Simulation summary

When tetragonal AuBr$_{3}$Rb (space group I4/mmm) is calculated with r2SCAN with spin-orbit coupling, the spin splitting at the top of the valence band with the r2SCAN meta-GGA is 0.000 meV, the α$_{R}$ (VBM, r2SCAN) is 0.00 eV Å, the CBM spin splitting (r2SCAN) is 0.000 meV, the r2SCAN Rashba coefficient α$_{R}$ at the CBM is 0.00 eV Å and the ΔE$_{valley}$ (VBM, r2SCAN) is 0.000 meV.